First-principles data

## CsBr2F in P4/mmm
r2SCAN+rVV10 results
bulk over shear modulus: 3.04
longitudinal sound speed: 2.75 km/s
transverse sound speed: 1.31 km/s
mean sound speed: 1.48 km/s
Debye temperature: 138 K
minimum lattice thermal conductivity: 0.30 W/(m K)

## Cu2Al2TeS3 in C2
DFT-r2SCAN results
bulk over shear modulus: 2.22
longitudinal sound speed: 5.45 km/s
transverse sound speed: 2.89 km/s
mean sound speed: 3.23 km/s
Debye temperature: 352 K
minimum lattice thermal conductivity: 0.84 W/(m K)

## FeU₂S₅ in C2/c, No. 15
DFT-r2SCAN results
bulk over shear modulus: 2.17
longitudinal sound speed: 4.43 km/s
transverse sound speed: 2.37 km/s
mean sound speed: 2.65 km/s
Debye temperature: 288 K
minimum lattice thermal conductivity: 0.68 W/(m K)

## Ag₂HfTe₃ in C2/m, No. 12
r2SCAN+rVV10 results
bulk over shear modulus: 2.20
longitudinal sound speed: 2.93 km/s
transverse sound speed: 1.56 km/s
mean sound speed: 1.74 km/s
Debye temperature: 172 K
minimum lattice thermal conductivity: 0.37 W/(m K)

## CaZrTaIr₂ in I-4m2, No. 119
DFT-r2SCAN results
remark: metallic, and in good metals electrons carry most of the heat
bulk over shear modulus: 3.17
longitudinal sound speed: 4.38 km/s
transverse sound speed: 2.06 km/s
mean sound speed: 2.32 km/s
Debye temperature: 249 K
minimum lattice thermal conductivity: 0.61 W/(m K)

## Y5Mg4Al4 in I4/m
DFT-r2SCAN results
remark: metallic, and in good metals electrons carry most of the heat
bulk over shear modulus: 2.17
longitudinal sound speed: 5.22 km/s
transverse sound speed: 2.79 km/s
mean sound speed: 3.11 km/s
Debye temperature: 317 K
minimum lattice thermal conductivity: 0.70 W/(m K)

## Mg₄GaSn₅ in P4/mmm, No. 123
DFT-r2SCAN results
remark: metallic, and in good metals electrons carry most of the heat
bulk over shear modulus: 4.36
longitudinal sound speed: 3.49 km/s
transverse sound speed: 1.46 km/s
mean sound speed: 1.66 km/s
Debye temperature: 172 K
minimum lattice thermal conductivity: 0.44 W/(m K)

## Ba₃SrMg₂ in P4mm, No. 99
DFT-r2SCAN results
remark: metallic, and in good metals electrons carry most of the heat
bulk over shear modulus: 1.35
longitudinal sound speed: 2.91 km/s
transverse sound speed: 1.77 km/s
mean sound speed: 1.96 km/s
Debye temperature: 159 K
minimum lattice thermal conductivity: 0.27 W/(m K)

## SrPd₄B in P6/mmm, No. 191
DFT-r2SCAN results
remark: metallic, and in good metals electrons carry most of the heat
bulk over shear modulus: 2.56
longitudinal sound speed: 4.66 km/s
transverse sound speed: 2.36 km/s
mean sound speed: 2.65 km/s
Debye temperature: 309 K
minimum lattice thermal conductivity: 0.80 W/(m K)

## Ba₃Sr₂Ca₄Mg₃Si₆O₂₄ in P3, No. 143
DFT-r2SCAN results
bulk over shear modulus: 1.69
longitudinal sound speed: 6.84 km/s
transverse sound speed: 3.93 km/s
mean sound speed: 4.37 km/s
Debye temperature: 558 K
minimum lattice thermal conductivity: 1.5 W/(m K)

## RbGeI₃ in P2₁2₁2₁, No. 19
r2SCAN+rVV10 results
bulk over shear modulus: 1.58
longitudinal sound speed: 2.27 km/s
transverse sound speed: 1.33 km/s
mean sound speed: 1.47 km/s
Debye temperature: 130 K
minimum lattice thermal conductivity: 0.24 W/(m K)

## TiNb(PO₄)₃ in R3c, No. 161
DFT-r2SCAN results
bulk over shear modulus: 2.15
longitudinal sound speed: 7.27 km/s
transverse sound speed: 3.89 km/s
mean sound speed: 4.35 km/s
Debye temperature: 538 K
minimum lattice thermal conductivity: 1.4 W/(m K)

## ScInSnF₆ in P3m1, No. 156
r2SCAN+rVV10 results
bulk over shear modulus: 1.66
longitudinal sound speed: 3.01 km/s
transverse sound speed: 1.74 km/s
mean sound speed: 1.93 km/s
Debye temperature: 225 K
minimum lattice thermal conductivity: 0.56 W/(m K)

## Nb₅V₂ in I4/mmm, No. 139
DFT-r2SCAN results
remark: metallic, and in good metals electrons carry most of the heat
bulk over shear modulus: 4.51
longitudinal sound speed: 4.90 km/s
transverse sound speed: 2.03 km/s
mean sound speed: 2.29 km/s
Debye temperature: 265 K
minimum lattice thermal conductivity: 0.75 W/(m K)

## Cs₂Na₂IrO₄ in C2/m, No. 12
DFT-r2SCAN results
bulk over shear modulus: 3.00
longitudinal sound speed: 3.48 km/s
transverse sound speed: 1.67 km/s
mean sound speed: 1.88 km/s
Debye temperature: 212 K
minimum lattice thermal conductivity: 0.55 W/(m K)

## PdRh2Te6 in P-31m
r2SCAN+rVV10 results
remark: metallic, and in good metals electrons carry most of the heat
bulk over shear modulus: 2.39
longitudinal sound speed: 3.39 km/s
transverse sound speed: 1.76 km/s
mean sound speed: 1.97 km/s
Debye temperature: 203 K
minimum lattice thermal conductivity: 0.46 W/(m K)

## LaGaSi in P3m1, No. 156
DFT-r2SCAN results
remark: metallic, and in good metals electrons carry most of the heat
bulk over shear modulus: 1.31
longitudinal sound speed: 5.08 km/s
transverse sound speed: 3.13 km/s
mean sound speed: 3.45 km/s
Debye temperature: 363 K
minimum lattice thermal conductivity: 0.79 W/(m K)

## nickelskutterudite (NiAs₃) in Im-3, No. 204
DFT-r2SCAN results
remark: metallic, and in good metals electrons carry most of the heat
bulk over shear modulus: 1.81
longitudinal sound speed: 5.26 km/s
transverse sound speed: 2.97 km/s
mean sound speed: 3.30 km/s
Debye temperature: 375 K
minimum lattice thermal conductivity: 0.90 W/(m K)

## Hf₅NbFe₄ in P4/mmm, No. 123
DFT-r2SCAN results
remark: metallic, and in good metals electrons carry most of the heat
bulk over shear modulus: 1.99
longitudinal sound speed: 4.40 km/s
transverse sound speed: 2.41 km/s
mean sound speed: 2.69 km/s
Debye temperature: 315 K
minimum lattice thermal conductivity: 0.79 W/(m K)

## La₄AsS₃ in I4/mmm, No. 139
r2SCAN+rVV10 results
remark: metallic, and in good metals electrons carry most of the heat
bulk over shear modulus: 1.84
longitudinal sound speed: 5.00 km/s
transverse sound speed: 2.81 km/s
mean sound speed: 3.12 km/s
Debye temperature: 313 K
minimum lattice thermal conductivity: 0.67 W/(m K)

## NbVCrRu in P4mm, No. 99
DFT-r2SCAN results
remark: metallic, and in good metals electrons carry most of the heat
bulk over shear modulus: 1.95
longitudinal sound speed: 5.77 km/s
transverse sound speed: 3.19 km/s
mean sound speed: 3.55 km/s
Debye temperature: 438 K
minimum lattice thermal conductivity: 1.2 W/(m K)

## Pd₄Zn₃In₂ in C2/m, No. 12
DFT-r2SCAN results
remark: metallic, and in good metals electrons carry most of the heat
bulk over shear modulus: 4.21
longitudinal sound speed: 4.19 km/s
transverse sound speed: 1.78 km/s
mean sound speed: 2.01 km/s
Debye temperature: 240 K
minimum lattice thermal conductivity: 0.69 W/(m K)

## C₁₂H₁₄CuN₄O₄ in P2₁, No. 4
r2SCAN+rVV10 results
bulk over shear modulus: 2.82
longitudinal sound speed: 3.62 km/s
transverse sound speed: 1.78 km/s
mean sound speed: 1.99 km/s
Debye temperature: 281 K
minimum lattice thermal conductivity: 0.89 W/(m K)

## Ni₇PdSi₈ in P-1, No. 2
DFT-r2SCAN results
remark: metallic, and in good metals electrons carry most of the heat
bulk over shear modulus: 2.11
longitudinal sound speed: 6.81 km/s
transverse sound speed: 3.67 km/s
mean sound speed: 4.10 km/s
Debye temperature: 528 K
minimum lattice thermal conductivity: 1.5 W/(m K)